First-principles data

formula & theory & result \\
\hline
oxygen on the (0001) face of titanium subjected to +2% strain & the mean of r²SCAN and BEEF-vdW & E$_{ads}$(O) at 1/4 ML -6.12 eV; adsorption energy of oxygen on increasing the coverage from 1/4 to 1/2 ML -5.84 eV; differential adsorption energy of oxygen on going from 1/2 to 1 monolayer -5.08 eV; work function change at 1/4 ML -0.18 eV; O–surface stretching frequency at 1/4 ML 458 cm⁻¹; ΔE for exchanging the top two layers in the presence of oxygen 0.00 eV atom⁻¹ \\
Σ3(111) grain boundary in Mo with O in hole 1 and S in hole 3 and its roomy atom taken out & PET-MAD (a learned potential) & grain boundary segregation energy per defect -2.19 eV; grain boundary energy -1.84 J/m2; grain boundary excess volume 1.82 angstrom \\
Σ3(111) GB of Cu with S_i at site 1 and vacancies V_Cu at the loose site and the tight site (4× cell) & PET-MAD (a learned potential) & grain boundary segregation energy per defect -0.441 eV; grain boundary energy 0.786 J/m2; grain boundary excess volume 1.10 angstrom \\
Al diffusion along Si⁴⁺–O–Si⁴⁺ in a-SiO$_2$ (model B, crossing 27, ∠Si–O–Si = 137°) & PET-MAD (a learned potential) & energy of formation relative to the atom in the silicon crystal 1.68 eV; site energy difference (final site minus initial site) -0.139 eV \\
B hop along Si(0)-Sn-O at a strain of -5.0% (Sn in place of Si(II), Si(001)/SiO$_2$ interface, model A, entry #32, r(Si-Si) = 2.36 Å, θ(Si-O-Si) = 142°) & PET-MAD (a learned potential) & energy of formation relative to the atom in the silicon crystal 1.76 eV; site energy difference (final site minus initial site) 0.658 eV \\
Σ5(210) grain boundary in cobalt with hydrogen occupying interstice 3 and phosphorus replacing the host atom at the spacious site & PET-OMATPES (a learned potential) & grain boundary segregation energy per defect -1.07 eV; grain boundary energy -0.99 J/m2; grain boundary excess volume 0.821 angstrom \\
Sb at film void site 1 (neighbors Ti ×1, Ge ×4, Si ×2) in a-Ti$_{0.50}$(Si,Ge)0.50/Si$_{0.5}$Ge$_{0.5}$ contact stack sample #11 & PET-MAD (a learned potential, unrelaxed) & segregation energy with respect to a bulk site 0.162 eV \\
a Σ3 twist (110) grain boundary in Mo with S in hole 1 and its roomy atom taken out and its tight atom taken out, in a 2-fold cell & PET-MAD (a learned potential) & grain boundary segregation energy per defect -1.30 eV; grain boundary excess volume 0.576 angstrom \\
a (10-14) grain boundary in Ru with O in hole 2 and O for its roomy atom & r2SCAN & grain boundary segregation energy per defect -1.61 eV; grain boundary energy -0.0192 J/m2; grain boundary excess volume 0.913 angstrom; specific grain boundary resistance 0.9782 fΩ m² \\
silicon contacted by amorphous Ti$_{0.50}$Si$_{0.50}$ (sample 9) with B in place of Si at site 1 of plane 4 (4 neighboring Si atoms) & a tunnelling model on r²SCAN (VASP, relaxed) & log10 of the specific contact resistance in Ω cm² -9.18 \\
(10$\bar{1}$3) Ru GB with S solute occupying the substitutional site with less free volume & PET-MAD (a learned potential) & grain boundary segregation energy per defect -0.23 eV; grain boundary energy 0.457 J/m2; grain boundary excess volume 0.655 angstrom \\
(11$\bar{2}$3) grain boundary of ruthenium whose interstitial holes 1 and 2 are both filled by B & PET-MAD (a learned potential) & grain boundary segregation energy per defect -2.09 eV; grain boundary energy -0.799 J/m2; grain boundary excess volume 0.548 angstrom \\